{"compound": "β-Ge3N4 (0001) surface", "space_group": "P63/m", "system": "4.7 Å thick", "method": "DFT-PBE", "γ_surf [J m⁻²]": 2.00}
{"compound": "SnSi4C3Ge2", "space_group": "R3m", "system": "(11-20) surface, 5.3 Å film", "method": "DFT-PBE", "γ_surf [J m⁻²]": 0.75}
{"compound": "O5Ta2 (010) surface", "space_group": "Cmmm", "system": "6.5 Å thick", "method": "vdW-DF", "remark": "doubtful: it includes the strain energy of another functional's geometry", "γ_surf [J m⁻²]": 0.66}
{"compound": "AlCu2GaO4 (11-20) surface", "space_group": "P-3m1", "system": "7.4 Å thick", "method": "DFT-PBEsol", "remark": "doubtful: it includes the strain energy of another functional's geometry", "γ_surf [J m⁻²]": 1.49}
{"compound": "NiPtSi2 (010) surface", "space_group": "Pmn21", "system": "10.8 Å thick", "method": "PW91", "remark": "doubtful: it includes the strain energy of another functional's geometry", "γ_surf [J m⁻²]": 1.68}
{"compound": "ScP", "space_group": "P63/mmc", "system": "(11-20) surface, 7.4 Å film", "method": "DFT-r2SCAN", "remark": "doubtful: it includes the strain energy of another functional's geometry", "γ_surf [J m⁻²]": 1.47}
{"compound": "HfPtSi2 (100) surface", "space_group": "Pmn21", "system": "6.2 Å thick", "method": "AM05", "γ_surf [J m⁻²]": 1.44}
{"compound": "AsInPt2 (100) surface", "space_group": "Pmn21", "system": "3.7 Å thick", "method": "DFT (LDA)", "γ_surf [J m⁻²]": 1.02}
{"compound": "Nb2WMo3", "space_group": "Cmm2", "system": "(010) surface, 9.0 Å film", "method": "PET-OMat-S (machine-learned potential)", "γ_surf [J m⁻²]": 2.62}
{"compound": "F6Na2Th (10-10) surface", "space_group": "P-62m", "system": "15.6 Å thick", "method": "PET-MAD-S 1.6 (machine-learned potential)", "γ_surf [J m⁻²]": 0.37}
{"compound": "Pb2Se3Sn (11-20) surface", "space_group": "P-3m1", "system": "6.4 Å thick", "method": "MACE-MPA-0 (machine-learned potential)", "γ_surf [J m⁻²]": 0.39}
{"compound": "AgInS2", "space_group": "R-3m", "system": "(11-20) surface, 3.8 Å film", "method": "DFT-PBE", "γ_surf [J m⁻²]": 0.05}